Calculations on NiPdSi2 in P21 with r2SCAN+rVV10 yield a DOS(EF) of 0.245 states/eV per atom. With PET-MAD-S 1.6 (machine-learned potential), we obtain for Ba3SrNb2O9 in P-3m1 (+6.75% [1-100]/[11-20] shear strain) an E(ε) − E(0) of 14.11 meV per atom and a shear stress τ of 4.201 GPa.